First-principles data

Task: estimate the LAK on r2SCAN geometries result for ZnO (hexagonal, P63mc) with 2.78% Mn occupancy on the Zn site (1.2×10²¹ cm⁻³) (periodically repeated neutral dopants, lattice constants fixed at the undoped r2SCAN values, no SOC) (remark: not checked against measurements).
Answer: dopant scattering potential for electrons (rms matrix element times cell volume, between states 0.60 Å⁻¹ apart and 1.05 eV from the band edge) 23 eV Å³

Task: estimate the r2SCAN result for diamond (Fd-3m) with Sb on 3.12% of the C sites (5.5×10²¹ cm⁻³) (periodic array of neutral dopants, at the undoped r2SCAN lattice, no spin-orbit coupling) (remark: not checked against measurements).
Answer: dopant scattering potential for electrons (rms matrix element times cell volume, between states 1.25 Å⁻¹ apart and 0.34 eV from the band edge) 21 eV Å³

Q: What does TASK on r2SCAN geometries give for Zn2SnO4 (P4122), with 12.5% of Sn replaced by Si (1.5 × 10^21 cm^-3) (periodically repeated neutral dopants, lattice constants fixed at the undoped r2SCAN values, no SOC) (remark: not checked against measurements)?
A: The dopant scattering potential for electrons (rms matrix element times cell volume, between states 0.81 Å⁻¹ apart and 1.69 eV from the band edge) is 50 eV Å³.

Task: estimate the LAK on r2SCAN geometries result for Si3Ge (P-4m2) with N on 1.04% of the Si sites (3.8×10²⁰ cm⁻³) (ordered alloy, periodic array of neutral dopants, site beside 4 Si, at the undoped r2SCAN lattice, site symmetry m, no spin-orbit coupling) (remark: not checked against measurements; another form is close in energy, and other methods may prefer it).
Answer: dopant scattering potential for electrons (rms matrix element times cell volume, between states 0.57 Å⁻¹ apart and 0.21 eV from the band edge) 130 eV Å³

Task: estimate the TASK on r2SCAN geometries result for heavily doped BP (F-43m) with 1.56% substitution of P by Se ([Se] = 6.7×10²⁰ cm⁻³) (periodically repeated neutral dopants, lattice constants fixed at the undoped r2SCAN values, no SOC) (remark: not checked against measurements).
Answer: dopant scattering potential for electrons (rms matrix element times cell volume, between states 0.69 Å⁻¹ apart and 0.04 eV from the band edge) 6 eV Å³

Q: What does HSE06 on r2SCAN geometries give for heavily doped BAs (F-43m) with 1.56% substitution of B by Ge ([Ge] = 5.7×10²⁰ cm⁻³) (periodically repeated neutral dopants, lattice constants fixed at the undoped r2SCAN values, no SOC) (remark: not checked against measurements)?
A: The dopant scattering potential for electrons (rms matrix element times cell volume, between states 0.66 Å⁻¹ apart and 0.01 eV from the band edge) is 10 eV Å³.

Q: What does LAK on r2SCAN geometries give for Ge-doped InN (P63mc, 1.39% of In sites substituted, 4.5×10²⁰ cm⁻³) (periodically repeated neutral dopants, lattice constants fixed at the undoped r2SCAN values, no SOC) (remark: not checked against measurements)?
A: The dopant scattering potential for electrons (rms matrix element times cell volume, between states 0.37 Å⁻¹ apart and 0.90 eV from the band edge) is 33 eV Å³.

Q: What does LAK on r2SCAN geometries give for heavily doped InAs (F-43m) with 1.56% substitution of In by Al ([Al] = 2.8×10²⁰ cm⁻³) (periodically arranged neutral impurities, cell dimensions from r2SCAN+rVV10 for the undoped crystal, no spin-orbit interaction) (remark: not checked against measurements)?
A: The dopant scattering potential for electrons (rms matrix element times cell volume, between states 0.45 Å⁻¹ apart and 1.25 eV from the band edge) is 30 eV Å³.

Task: estimate the r2SCAN result for silicon-doped Zn2SnO4 (P4122) with Si substituting on 6.25% of Sn sites (7.7×10²⁰ cm⁻³) (periodically repeated neutral dopants, lattice constants fixed at the undoped r2SCAN values, no SOC) (remark: not checked against measurements).
Answer: dopant scattering potential for electrons (rms matrix element times cell volume, between states 0.63 Å⁻¹ apart and 1.11 eV from the band edge) 38 eV Å³

Task: estimate the LAK on r2SCAN geometries result for Cl-doped wurtzite CdSe (P6₃mc) with Cl on 2.78% of the Se sites (4.9×10²⁰ cm⁻³) (periodically arranged neutral impurities, cell dimensions from r2SCAN+rVV10 for the undoped crystal, no spin-orbit interaction) (remark: not checked against measurements).
Answer: dopant scattering potential for electrons (rms matrix element times cell volume, between states 0.45 Å⁻¹ apart and 0.98 eV from the band edge) 83 eV Å³

Q: What does TASK on r2SCAN geometries give for Se-doped cubic BN (F-43m) with 3.12% of the N sites substituted (2.7×10²¹ cm⁻³) (periodically repeated neutral dopants, lattice constants fixed at the undoped r2SCAN values, no SOC) (remark: not checked against measurements)?
A: The dopant scattering potential for electrons (rms matrix element times cell volume, between states 1.74 Å⁻¹ apart and 0.00 eV from the band edge) is 57 eV Å³.

Q: What does LAK on r2SCAN geometries give for InGaZnO4 (R3m) with Sb on 11.1% of the Zn sites (1.4×10²¹ cm⁻³) (crystal with Ga and Zn in separate layers, periodic array of neutral dopants, at the undoped r2SCAN lattice, site symmetry m, no spin-orbit coupling) (remark: not checked against measurements; another form is close in energy, and other methods may prefer it)?
A: The dopant scattering potential for electrons (rms matrix element times cell volume, between states 0.73 Å⁻¹ apart and 1.51 eV from the band edge) is 150 eV Å³.